DFT results

crystal  symmetry  system  method  median free path (heat carriers) [nm]  median speed (heat carriers) [km/s]  median lifetime (heat carriers) [ps]
cubic zinc indium sulfide  Fd-3m, No. 227  calculated at 300 K  r²SCAN  150  2.8  50
ScY2N3  P-3m1, No. 164  calculated at 300 K  r²SCAN  20  4.0  5.0
paratellurite (tellurium dioxide)  -  calculated at 300 K  r²SCAN  17  2.1  8.5
ZnCaSrSbAs  Cmc21, No. 36  calculated at 600 K  r2SCAN+rVV10  8.4  1.9  4.4
InGeTe3  R-3, No. 148  calculated at 600 K  r2SCAN+rVV10  17  1.7  8.0
Cr2UO6  P-31m  at 600 K  r2SCAN+U  38  3.3  9.3
MgAl2SiN4  I-42m  at 600 K  r²SCAN  55  6.3  8.4
HfBa2O2S2  I4/mmm, No. 139  calculated at 300 K  r²SCAN  8.0  2.2  4.4
Mg3SeO6  R-3, No. 148  calculated at 600 K  r²SCAN  20  4.6  4.2
IrIn2O6  Pnnm, No. 58  calculated at 600 K  r²SCAN  20  2.3  7.6
Ba2ZrTe2S2  I4/mmm  at 300 K  r2SCAN+rVV10  11  2.1  7.4
V2MnO5  Cmcm, No. 63  calculated at 600 K  r2SCAN+U  21  3.7  4.7
ZnMnC2O6  R-3, No. 148  calculated at 600 K  r2SCAN+U  6.0  3.2  1.8
MnZnY2O6  P21/c, No. 14  calculated at 300 K  r2SCAN+U  37  3.5  8.1
Mg2AsN3  Cmc21, No. 36  calculated at 300 K  r²SCAN  140  4.3  27
Ni2TaGa  Fm-3m  at 300 K  r²SCAN  3.2  2.4  1.5